Simulation summary

| formula | space group | system | method | remark | highest phonon wavenumber at q = 0 (without LO–TO splitting) [1/cm] |
|---|---|---|---|---|---|
| Li₂InPb | P6₃/mmc | - | GGA-PBEsol | doubtful: differences from other cells or methods may come from unequal k-meshes, smearings or other settings; without LO-TO splitting | 348 |
| hcp Ru | - | -3.6% isotropic strain within the (112̄0) plane | GGA-PBEsol | without LO-TO splitting | 328 |
| SrZnSi₃ | I4mm | - | GGA-PBE | without LO-TO splitting | 332 |
| In₃AlP₂Bi₂ | R3m | - | GGA-PBEsol | without LO-TO splitting | 306 |